Computed values

monoclinic Cs8O3Cl2 in C2/m, No. 12 was studied in r2SCAN+rVV10, where its average Bader volume of Cs equals 39.7 Å^3, its average Bader volume of O equals 19.6 Å^3 and its average Bader volume of Cl equals 39.7 Å^3. hexagonal Ti5BSb3 in P63/mcm, No. 193 was studied in DFT-r2SCAN, where its average Bader volume of Ti equals 11.2 Å^3, its average Bader volume of B equals 14.1 Å^3 and its average Bader volume of Sb equals 27.1 Å^3.